HfSiO4 (space group I41/amd), Co on Hf's site, charge -1, spin 2, about C2v symmetry, nucleus: Si with 4 O at 1.61 to 1.62 Å, 2.79 Å from the atom with the most spin / PBEsol on HSE06 geometries / site spin magnetisation (Voronoi-cell integration) 0.003 electrons
monoclinic HfO2, O vacancy adjacent to Nb substituting for Hf, charge +2, spin 1/2, on the O site with 3 Hf at a mean 2.08 Å, about C1 symmetry, nucleus: Nb with 6 O at 1.92 to 2.24 Å, part of the defect and with the most spin / hybrid DFT (HSE06) / site spin magnetisation (Voronoi-cell integration) 0.555 electrons / l = 0 projected spin population in the atom's PAW sphere 0.011 electrons / p-projected spin magnetization within the atom's PAW sphere 0.011 electrons / d contribution to the site's PAW-sphere spin magnetisation 0.460 electrons
GaAs, Ga vacancy adjacent to Si substituting for Ga, charge -1, spin 1/2, about C1 symmetry, nucleus: As with 4 Ga at 2.45 to 2.48 Å, 4.08 Å from the atom with the most spin / PBEsol on HSE06 geometries / site spin magnetisation (Voronoi-cell integration) 0.038 electrons
4H-SiC (space group P63mc), F on C's site next to Si on C's site, 4H polytype, charge 0, spin 1/2, on the quasi-cubic site of C and the quasi-cubic site of C, about C1 symmetry, nucleus: Si with 2 C at 1.88 to 1.91 Å and 2 Si at 2.21 to 2.45 Å, 3.21 Å from the atom with the most spin / hybrid DFT (HSE06) / site spin magnetisation (Voronoi-cell integration) 0.063 electrons / l = 0 projected spin population in the atom's PAW sphere 0.007 electrons / p-projected spin magnetization within the atom's PAW sphere 0.003 electrons / d contribution to the site's PAW-sphere spin magnetisation 0.014 electrons